Q: What does HSE06+D3 give for silver monoiodide in P-3m1?
A: The calculated energy gap is 2.52 eV.
Experiment gives AgI (wurtzite, P63mc) a band gap of 2.8 eV (300 K).

Task: estimate the r²SCAN+rVV10 result for the ordered Ba0.2Sr0.8Te(110) surface in I4/mmm.
Answer: surface formation energy 0.40 J/m²

Task: estimate the DFT (r2SCAN) result for calcium thorium phosphate in P21.
Answer: E_form -3.20 eV atom⁻¹

Task: estimate the DD-r²SCANH with spin-orbit coupling result for TiGe2O6 in P42/mnm.
Answer: calculated energy gap 3.94 eV